Simulation summary

C on O's site with added H near the interface of amorphous Al2O3 on β-Ga2O3(-201), site 3.4 Å deep in the β-Ga2O3 layer from interface 1 by r²SCAN (remark: one site in one model; this method missed its lab check) -> bond length C-H (q = +3) 1.092 Å, harmonic C-H stretch frequency at charge +3 3009 cm^-1, anharmonically corrected C-H stretching frequency, q = +3 2879 cm^-1, harmonic ν̃(C–D) for defect charge +3 2210 cm^-1, C-D stretch frequency including anharmonicity, defect charge +3 2138 cm^-1